DFT results

Within HISS, a W_Hf-V_Hf pair in m-hafnium oxide (μ_tot(q = +1) = 1 μB, μ_tot(q = 0) = 0 μB, q = 0 in a metastable atomic configuration) (remark: one charge is never the lowest (negative U); the host also self-traps holes; such barriers missed their lab check, and real ones can be far lower) is found to have a Marcus capture barrier (hole capture at charge 0) of 0.06 eV. Within r²SCAN on HSE06 geometries, B on C's site next to interstitial F in 4H-SiC in P63mc (4H polytype, charge -1, spin 1/2, on the quasi-cubic site of C, about Cs symmetry, nucleus: B with 4 Si at 1.91 to 2.03 Å and 1 F at 2.14 Å, part of the defect and with the most spin) (remark: this charge is never the stable one) is found to have a quadrupole coupling eQVzz/h of ¹¹B of 1.98 MHz and a net spin on the atom (in its Voronoi cell) of 0.411 electrons. Within rev-vdW-DF2, atomic H adsorbed on Rh(111) precovered with 1.9 (MeCp) per nm² (1.57 nm² cell) (remark: this method missed its lab check on clean surfaces) is found to have a formation energy (against H2(g)) of -0.49 eV. Within r²SCAN+rVV10 on rev-vdW-DF2 geometries, an ordered monolayer of the thiol C6H5F9S (R-SH → RS* + ½ H2, R = 1H,1H,2H,2H-perfluorohexyl) on clean aluminum (111) surface (Γ = 2.9 molecules nm⁻², 1/cell) (remark: not checked against measurements) is found to have a work function of the uncoated surface of 4.14 eV. Within PBE0-D3(BJ) on r²SCAN+rVV10 geometries, one Ne atom in MgAl₂O₄ with an amorphous structure (at one cell's bottleneck, in a ring of 5 Al, 1 Mg and 6 O atoms, centred 1.8 Å from the nearest atom of the undisturbed glass, closest contact Ne to Mg 2.08 Å) (remark: not checked against measurements; a learned potential made the glass) is found to have a barrier to permeation (highest point of the easiest path through the glass, relative to the free gas) of 2.22 eV and a barrier to diffusion (highest point of the easiest path through the glass, relative to the lowest site) of 2.11 eV. V_O with 2 added H near the a-ZrO₂/a-Al₂O₃ interface (0.1 Å into the a-Al₂O₃ from interface 1) was studied in HISS (remark: one site in one model; a metastable level in HSE06; the glass itself may hold the carrier; the passivant doesn't stay bonded at the defect; the same calculation in HSE06 missed its lab check), where its transition level above valence band of amorphous ZrO2 (+3/+2) equals 0.96 eV. Within RPBE//rev-vdW-DF2, HI adsorbed on Mo(110) precovered with 4.5 N(CH3)2 per nm² (1.12 nm² cell) (remark: the same calculation in rev-vdW-DF2 missed its lab check on clean surfaces; the layer rearranges into a higher form than its reference, and a lower one may exist; an adsorbed state may be short-lived) is found to have a change in adsorption energy from the clean surface (positive if weaker) of 0.89 eV. substitutional P at the Σ5(310)[001] symmetric tilt grain boundary in fcc Cu (phosphorus at an areal density of one atom per 0.20 nm² of interface, tensile loading normal to the interface at 0 K, transverse lattice held constant, 40-site bicrystal with a minimum width of 3.6 Å and interfaces 12 Å apart, strain based on the impurity-free bicrystal's length) was studied in r2SCAN meta-GGA, where its distance between the Cu-Cu neighbours that the load stretches most (at the highest stress) equals 3.35 Å, its radius of the largest void, to the nearest nucleus (at the highest stress) equals 2.2 Å and its largest lateral slip between neighbouring atoms (at the highest stress) equals 0.3 Å.